Computed values

SiH3(NMe2) adsorbed on α-cristobalite SiO2(101) with 4.9 single silanols per nm², intact molecule, surface coverage 0.61 nm^-2 | r2SCAN+rVV10 | Bader charge on the adsorbate (net, positive for electron loss) 0.09 e | vacuum-level change caused by the adsorbate -0.40 eV
star-C4 adsorbed on Co/Si-terminated CoSi(100), star-C4: three bare carbon atoms around a fourth | rev-vdW-DF2 | Bader charge on the adsorbate (net) -3.42 e | work function shift on adsorption at 1 adsorbate per 1.17 nm² 0.16 eV | highest harmonic wavenumber of the adsorbate 1143 cm-1
CH4 on NH2/NH-covered amorphous Si3N4 (4.3 and 4.3 per nm², respectively), intact molecule, surface coverage 0.86 nm^-2 | r2SCAN+rVV10 (remark: one small patch, and a learned potential made the glass; the surface is metastable, as it has a lower form) | Bader charge on the adsorbate (net, positive for electron loss) -0.01 e | vacuum-level change caused by the adsorbate 0.03 eV
SiHCl(ads) on NbSi2(10-12) with Si termination | rev-vdW-DF2 | Bader charge on the adsorbate (net) -0.38 e | work function shift on adsorption at 1 adsorbate per 1.53 nm² 0.01 eV | highest harmonic wavenumber of the adsorbate 1454 cm-1
ClF3 adsorbed on amorphous Al2O3 with 7.2 OH per nm², coverage 0.90 per nm², intact | r2SCAN+rVV10 (remark: one small patch, and a learned potential made the glass; the surface is metastable, as it has a lower form; at best metastable, as a reacted form is lower in r2SCAN+rVV10) | Bader charge on the adsorbate (net, positive for electron loss) -0.33 e | vacuum-level change caused by the adsorbate -0.19 eV
TiCl4 adsorption on the pristine TiN(111) slab with Ti termination, intact molecule, surface coverage 1.08 nm^-2 | r2SCAN+rVV10 (remark: partly dissociated, with a bond stretched by over 18%; may include a change of the slab's magnetic state; the slab's magnetism is unchecked; the slab's magnetism is probably much exaggerated; at best metastable, as a reacted form is lower in r2SCAN+rVV10) | Bader charge on the adsorbate (net, positive for electron loss) -2.56 e | change in work function on adsorption (ΔΦ) -1.01 eV | unsigned net spin moment of the adsorbate by Hirshfeld population analysis 1.39 μ_B
HfCl4 adsorbed on hydroxylated monoclinic ZrO2(-111), with 4.5 bridging OH per nm², coverage 0.75 per nm², intact | r2SCAN+rVV10 (remark: a bond of the surface opens) | Bader charge on the adsorbate (net, positive for electron loss) -0.18 e | vacuum-level change caused by the adsorbate 1.14 eV
adsorbed SiBrCl2 on Si–Ti-terminated C54-TiSi2(131) (lattice constants ordered a < b < c) | rev-vdW-DF2 | Bader charge on the adsorbate (net) -0.80 e | work function shift on adsorption at 1 adsorbate per 1.11 nm² 0.50 eV | highest harmonic wavenumber of the adsorbate 494 cm-1